Calculated properties

Na2PtRh2Se6 (C2/m) by r2SCAN -> formation energy -0.73 eV/atom
CrCoB3 (Cmcm, orthorhombic) by r2SCAN -> formation energy -0.32 eV/atom
Ba3Pt2Sn4 (C2/m, monoclinic) by r2SCAN -> formation energy -0.82 eV/atom
Ta3FeN (Cmcm) by r2SCAN -> formation energy -0.60 eV/atom
Pb6LaO7Cl (C2/m) by r2SCAN+rVV10 -> formation energy -1.73 eV/atom
NiCo2Te4 (Fd-3m, cubic) by r2SCAN -> formation energy -0.18 eV/atom
KBa2Cr2F11 (I4/mmm, tetragonal) by r2SCAN+U -> formation energy -3.54 eV/atom
PbSn4S8 (R-3m, rhombohedral) by r2SCAN+rVV10 -> formation energy -0.47 eV/atom
Ta2Pt2GaAl (Pm, monoclinic) by r2SCAN -> formation energy -0.74 eV/atom
CaFePoO6 (P-31c, trigonal) by r2SCAN+U -> formation energy -1.56 eV/atom
RaZrSi3O9 (P-6c2) by r2SCAN -> formation energy -3.28 eV/atom
HgNpGeI6 (P312, trigonal) by r2SCAN+rVV10 -> formation energy -0.66 eV/atom
Ag2TaNbO6 (P2_12_12, orthorhombic) by r2SCAN -> formation energy -2.15 eV/atom
LaNi4Zn8 (I4/mmm) by r2SCAN -> formation energy -0.27 eV/atom
YMgRh2 (P4/mmm, tetragonal) by r2SCAN -> formation energy -0.68 eV/atom
BiSbF8 (P2_1/m, monoclinic) by r2SCAN+rVV10 -> formation energy -2.56 eV/atom
Nb2FeAu (P4/mmm, tetragonal) by r2SCAN -> formation energy -0.02 eV/atom
Rh3Ge2 (Cmcm, orthorhombic) by r2SCAN -> formation energy -0.48 eV/atom
La2CuAg (Pmn21) by r2SCAN -> formation energy -0.20 eV/atom
CuInZrSeS2 (Cmcm, orthorhombic) by r2SCAN -> formation energy -1.05 eV/atom
K2Zn5As4 (Cmcm, orthorhombic) by r2SCAN -> formation energy -0.45 eV/atom
NaBr7 (P-1) by r2SCAN+rVV10 -> formation energy -0.42 eV/atom
TlH2TeBr8 (P-1) by r2SCAN+rVV10 -> formation energy -0.37 eV/atom
ZnHfF6 (R-3, rhombohedral) by r2SCAN -> formation energy -3.51 eV/atom
LiZnH3 (P21/m) by r2SCAN+rVV10 -> formation energy -0.16 eV/atom
GdUIr2 (P2_1/m, monoclinic) by r2SCAN -> formation energy -0.80 eV/atom
TiMn4Pd15 (P4/mmm) by r2SCAN -> formation energy -0.42 eV/atom
La3Zn4Ga4 (Immm, orthorhombic) by r2SCAN -> formation energy -0.60 eV/atom
IrPd3B2 (C2/m) by r2SCAN -> formation energy -0.25 eV/atom
Cs2LiYBr6 (Fm-3m, cubic) by r2SCAN+rVV10 -> formation energy -2.10 eV/atom
KSrVF6 (P-31c) by r2SCAN+U -> formation energy -3.50 eV/atom
C14H14Cu2I2N4 (C2/c, monoclinic) by r2SCAN+rVV10 -> formation energy -0.02 eV/atom